cubic MgZrIrTl (F$\bar{4}$3m, no. 216)
functional: DFT-PBEsol
remark: without LO-TO splitting
ω$_{max}$(Γ): 282 cm⁻¹

monoclinic Cu$_2$CdSiSSe$_3$ (Cm, no. 8), +1.6% uniaxial strain along [100]
functional: DFT-PBEsol
volume: 21 Å³ per atom

wurtzite magnesium oxide (P6$_3$mc, no. 186)
functional: DFT-r2SCAN
unit cell dimension a: 3.284 Å
lattice constant c: 5.024 Å
crystallographic density D$_x$: 2.852 g/cm³
mean nearest-neighbor separation: 1.968 Å
mean O–neighbor distance (4 nearest neighbors): 1.972 Å
experiment: MgO (rock salt, Fm-3m): density = 3.584 g/cm³ (298 K, X-ray density)

monoclinic KSbO$_2$ (C2/c, no. 15)
functional: DSH
theoretical direct gap E$_g$,dir: 4.080 eV

orthorhombic ordered Nb$_{0.5}$Ta$_{0.5}$WSi (Fmm2, no. 42)
functional: AM05
volume: 15 Å³ per atom

orthorhombic Ba$_2$BiSb$_2$ (Immm, no. 71)
functional: DFT-PBEsol
remark: without LO-TO splitting
ω$_{max}$(Γ): 126 cm⁻¹

Cd3Zn3S2Te4 (Cm), +1% biaxial strain in the (001) plane
functional: DFT-HSE06
theoretical electronic band gap: 1.1 eV

211 MAX phase Ta$_2$AlC, +1.2% biaxial strain in the (10-10) plane
functional: DFT-PBEsol
volume: 14 Å³ per atom